K6Cu2IBr3 [C2], on the lattice of K6Au2IBr3 | HSE06 hybrid DFT | calculated direct band gap: 2.660 eV
IrSnSe4 [C2/m], under biaxial strain of +0.8% in the (100) plane | rVV10 | D(E) averaged from about 0.2 eV below to about 0.2 eV above E_F: 0.682 states/eV per atom | strain energy per atom: 1.234 meV atom⁻¹ | mean biaxial stress (tension positive): 1.026 GPa
W2RuNi [Pmm2], +1% uniaxial strain along [001] | PET-OMat-S (machine-learned potential) | frequency of the lowest Γ-point optical mode (negative values denote imaginary frequencies): 56.14 cm^-1
W2CSi [Imm2] | DFT (PBEsol) | bulk modulus B_0: 243 GPa
V2Ag5Au3 [Amm2] | BEEF-vdW | near-E_F spin polarization: 21.35 % | highest spin moment of any atom: 1.988 μB
hexagonal Mn3Ge [P63/mmc], (11-20) biaxial strain, ε_∥ = +2.4%, ε_⊥ = 0 | PET-OMat-S (machine-learned potential) (remark: without LO-TO splitting) | highest Γ-point phonon frequency: 285 cm^-1
tantalum digermanide (TaGe2) [I4/mcm] | sX-LDA | D(E) averaged from about 0.4 eV below to about 0.4 eV above E_F: 0.528 states/eV per atom
ordered InSb0.75As0.25 [Pm-3m] | SCAN+rVV10 (remark: doubtful: the cell and its end members may not have kept one structure) | mixing energy relative to InAs and InSb in the Fm-3m structure: 30.78 meV atom⁻¹
LaZr3Al8 [P3m1] | AM05 | formation energy from the elements: -0.5 eV/atom
TiVMoCo [Imm2] | r²SCAN+rVV10 | calculated band gap E_g: 0.0 eV
Ti3Pt [Pm-3n], (111) biaxial strain, ε_∥ = +2%, ε_⊥ = 0 | PET-OMAD-S (machine-learned potential) (remark: without LO-TO splitting) | highest Γ-point phonon frequency: 301 cm^-1
Mg4GaSn [P4/mmm] | DFT (PBEsol) (remark: without LO-TO splitting) | highest Γ-point phonon frequency: 249 cm^-1
Pb4Mg3Se2Te5 [R3m] | r2SCAN meta-GGA | volumetric mass density: 5.273 g cm⁻³ | average distance from each atom to its closest neighbor: 2.862 Å | length of lattice vector a: 4.503 Å | c: 91.34 Å | Pb-site bond length averaged over the 4 nearest neighbours: 3.114 Å
NiWF6 [R-3] | HSE06 hybrid DFT | calculated band gap E_g: 2.1 eV
TeICl [P1] | r²SCAN+D3(BJ) | volumetric mass density: 4.533 g cm⁻³ | average distance from each atom to its closest neighbor: 2.656 Å | length of lattice vector a: 4.178 Å | c: 7.619 Å | avg. 1NN shell distance (Te site): 2.733 Å
Zr2NbC2N [I4/mmm] | HISS | V/N: 12 A^3/atom